Calculated properties

GGA-PBEsol predicts that monoclinic MgCdZn₂O₄ (space group Pm) has an effective mass of electrons of 0.16 m_e. GGA-PBE predicts that tetragonal SiCO₄ (space group P4/nbm) has a crystallographic density Dx of 4.138 g/cm³, a mean distance to the closest neighbouring atom of 1.525 Å, an a of 4.640 Å, a lattice constant c of 3.880 Å and an average distance from the Si site to its 8 nearest neighbors of 2.004 Å.